Si(001)-(2×1) surface terminated with hydrogen except at the reaction site, band of the symmetric C-H stretch of CH3 bonded to Si (one mode per cell) at the reacting site after the step SiH3CH3(g) → SiH2CH3* + H* (at the two atoms of one dimer (bare Ge and bare Ge)), 2.4 nm² supercell; DFT-PBEsol (remark: the product may have lower forms); average length of the stretching bonds: 1.103 angstrom
β-Si₃N₄(0001) with 6.0 NH₂/nm² and 6.0 NH/nm², band of the symmetric C-H stretch of CH3 bonded to Si (3 modes per cell) at the reacting site after the step N-H* + SiMe3Cl → N-SiMe3* + HCl, 1.5 nm² supercell; DFT-PBEsol (remark: the product may have lower forms); average length of the stretching bonds: 1.104 angstrom
amorphous SiO₂ slab bearing 4.1 OH per square nanometer of surface, band of the antisymmetric Si-O stretch of O bonded to two Si (one mode per cell) at the reacting site after the step O-H* + SiMe3Cl → O-SiMe3* + HCl, 1.5 nm² supercell; r2SCAN+rVV10 (remark: one small patch, and a learned potential made the glass; the product may have lower forms); average length of the stretching bonds: 1.616 angstrom; longitudinal Cartesian force constant between the bonded atoms: 27.0 eV/Å²